Calculated properties

When the point defect Ge_Si in SiO2 [P6322] (sublattice concentration 1/12) is calculated with PBE+D3, the ΔE_sub is 3.83 eV.
We ran HSEsol on the (110) facet of thorite (ThSiO4) (film thickness 12.6 Å) and found that its CBM depth below vacuum is 2.29 eV.
We ran LAK on the point defect Bi_Te (3-fold site) in rhombohedral Sb2Te3 (sublattice concentration 1/21) and found that its calculated HOMO-LUMO gap is 0.000 eV.
When a nanosheet of Sb2Se3 [Pnma] (thickness 1 layer) is calculated with PBE+D3, the CBM depth below vacuum is 4.50 eV. Experimentally, Sb2Se3 (Pnma) has an electron affinity of 4.15 eV.